Computed values

Calculations on an O atom (bonded to 1 In, 1 Ga and 1 Zn; 3.47 Å from the defect) at an O vacancy holding one H (charge -1; as H on metal; the missing O was bonded to 2 In and 2 Zn; nearest metals In at 2.0 Å, Zn at 2.0 Å, In at 2.5 Å, Zn at 2.8 Å and Ga at 3.6 Å) in amorphous InGaZnO4 with HSE06 on r²SCAN geometries (remark: such values missed their lab check; a learned potential made the glass; it may ionize in a larger cell; metals trap two of the electrons, and in HSE06 such forms are almost never as stable as charge +1) yield a ¹⁷O quadrupole coupling C_Q (eQV_zz/h) of 5.37 MHz.